orthorhombic O6RuY2 [Pbca] was studied in r2SCAN, where its energy of formation equals -2.61 eV per atom.
Within r2SCAN+rVV10, monoclinic MoO7RhTa [C2] is found to have an energy of formation of -2.16 eV per atom.
Sn4Sb3 [R-3m] was studied in r2SCAN+rVV10, where its energy of formation equals -0.01 eV per atom.
orthorhombic In4PdSr [Cmcm] was studied in r2SCAN, where its energy of formation equals -0.55 eV per atom.
Within r2SCAN+rVV10, CuZrSbO5 [Cmc21] is found to have an energy of formation of -2.04 eV per atom.
NdMnN2 [I-42d] was studied in r2SCAN, where its energy of formation equals -0.91 eV per atom.
Within r2SCAN+rVV10, triclinic Br6SiYb [P-1] is found to have an energy of formation of -1.40 eV per atom.
Within HSE06+D3, orthorhombic BiS3Sb [Pnma] is found to have an energy of formation of -0.37 eV per atom.
cubic HfO6Rb2Te [Fm-3m] was studied in r2SCAN+rVV10, where its energy of formation equals -2.27 eV per atom.
Within r2SCAN+rVV10, orthorhombic Cd4Ge3Mg2 [Immm] is found to have an energy of formation of -0.05 eV per atom.
Within r2SCAN+rVV10, rhombohedral Al5BiP4 [R-3m] is found to have an energy of formation of -0.32 eV per atom.
monoclinic Br7IrPt [P2_1/c] (ISPIN = 1) was studied in r2SCAN+rVV10, where its energy of formation equals -0.34 eV per atom.